Computed values

BiTaS<sub>2</sub> (space group #187) by r²SCAN+rVV10 => plasmonic quality factor −ε<sub>1</sub>/ε<sub>2</sub> at 633 nm 0.17, reflectance R at λ = 633 nm 46 %
ZrBr (space group R-3m), wavelength: 633, thickness: 10 by r²SCAN+rVV10 => plasmonic quality factor −ε<sub>1</sub>/ε<sub>2</sub> at 633 nm 0.00, hyperbolic bandwidth 0.00 eV
sodium zinc antimonide (space group #129) by r²SCAN+rVV10 => plasmonic quality factor −ε<sub>1</sub>/ε<sub>2</sub> at 633 nm 0.00, reflectance R at λ = 633 nm 40 %, daylight transmittance at a film thickness of 10 nm 31 %, polarization contrast in reflectance at 633 nm 6 points, imaginary part of the interband dielectric function averaged over 800–2500 nm 0.4, mean absorption cross section per unit volume of a small sphere in water at wavelengths from 700 to 1350 nm 0.3 μm² per μm³
MoCoB (space group Pnma) by r2SCAN meta-GGA => plasmonic quality factor −ε<sub>1</sub>/ε<sub>2</sub> at 633 nm 0.00, reflectance R at λ = 633 nm 62 %, polarization contrast in reflectance at 633 nm 5 points, E<sub>p</sub>,mid/E<sub>p</sub>,max of the three principal plasma energies 0.81
Lu<sub>2</sub>SnI<sub>2</sub> (space group #164) by r²SCAN+rVV10 => plasmonic quality factor −ε<sub>1</sub>/ε<sub>2</sub> at 633 nm 0.00, reflectance R at λ = 633 nm 25 %, daylight transmittance at a film thickness of 10 nm 68 %, polarization contrast in reflectance at 633 nm 9 points, imaginary part of the interband dielectric function averaged over 800–2500 nm 8.5, mean absorption cross section per unit volume of a small sphere in water at wavelengths from 700 to 1350 nm 6.3 μm² per μm³
LuHI (space group #166) by r²SCAN+rVV10 => plasmonic quality factor −ε<sub>1</sub>/ε<sub>2</sub> at 633 nm 0.00, reflectance R at λ = 633 nm 26 %, daylight transmittance at a film thickness of 10 nm 52 %, polarization contrast in reflectance at 633 nm 5 points
RbHgCl (space group #129) by r²SCAN+rVV10 => plasmonic quality factor −ε<sub>1</sub>/ε<sub>2</sub> at 633 nm 0.00, reflectance R at λ = 633 nm 19 %
YMgGa (space group P-62m) by r2SCAN meta-GGA => plasmonic quality factor −ε<sub>1</sub>/ε<sub>2</sub> at 633 nm 0.09, reflectance R at λ = 633 nm 60 %, daylight transmittance at a film thickness of 10 nm 18 %, polarization contrast in reflectance at 633 nm 2 points
CaHg<sub>2</sub>Pt<sub>3</sub>O<sub>6</sub> (space group #164) by r²SCAN+rVV10 => plasmonic quality factor −ε<sub>1</sub>/ε<sub>2</sub> at 633 nm 0.00, reflectance R at λ = 633 nm 31 %
Y<sub>3</sub>InC (space group #221) by r2SCAN meta-GGA => plasmonic quality factor −ε<sub>1</sub>/ε<sub>2</sub> at 633 nm 0.00, reflectance R at λ = 633 nm 45 %, daylight transmittance at a film thickness of 10 nm 28 %, polarization contrast in reflectance at 633 nm 0 points, imaginary part of the interband dielectric function averaged over 800–2500 nm 16.2, mean absorption cross section per unit volume of a small sphere in water at wavelengths from 700 to 1350 nm 4.4 μm² per μm³
ZrRhP (space group Pnma) by r2SCAN meta-GGA => plasmonic quality factor −ε<sub>1</sub>/ε<sub>2</sub> at 633 nm 0.00, reflectance R at λ = 633 nm 56 %
Sn<sub>2</sub>TaMoS<sub>4</sub> (space group #187) by r2SCAN meta-GGA => plasmonic quality factor −ε<sub>1</sub>/ε<sub>2</sub> at 633 nm 0.00, reflectance R at λ = 633 nm 38 %, daylight transmittance at a film thickness of 10 nm 39 %
TiMoS (space group #129) by r²SCAN+D4 => plasmonic quality factor −ε<sub>1</sub>/ε<sub>2</sub> at 633 nm 0.00, reflectance R at λ = 633 nm 49 %, total solar absorptance of a smooth, flat surface 46 %, daylight transmittance at a film thickness of 10 nm 22 %
Td-molybdenum(IV) telluride by r²SCAN+rVV10 => plasmonic quality factor −ε<sub>1</sub>/ε<sub>2</sub> at 633 nm 0.00, reflectance R at λ = 633 nm 40 %, daylight transmittance at a film thickness of 10 nm 30 %, polarization contrast in reflectance at 633 nm 9 points, imaginary part of the interband dielectric function averaged over 800–2500 nm 11.0, mean absorption cross section per unit volume of a small sphere in water at wavelengths from 700 to 1350 nm 3.2 μm² per μm³
YGeTe<sub>4</sub> (space group #63) by r²SCAN+D4 => plasmonic quality factor −ε<sub>1</sub>/ε<sub>2</sub> at 633 nm 0.00, reflectance R at λ = 633 nm 40 %, total solar absorptance of a smooth, flat surface 50 %, light transmittance τ<sub>v</sub> for a 10-nm-thick layer 67 %
CaPd2Ge2 (space group I4/mmm) by r2SCAN meta-GGA => plasmonic quality factor −ε<sub>1</sub>/ε<sub>2</sub> at 633 nm 0.53, reflectance R at λ = 633 nm 57 %, light transmittance τ<sub>v</sub> for a 10-nm-thick layer 47 %
KNb<sub>2</sub>S<sub>4</sub> (space group #187) by r²SCAN+rVV10 => plasmonic quality factor −ε<sub>1</sub>/ε<sub>2</sub> at 633 nm 0.00, reflectance R at λ = 633 nm 28 %, daylight transmittance at a film thickness of 10 nm 58 %, polarization contrast in reflectance at 633 nm 10 points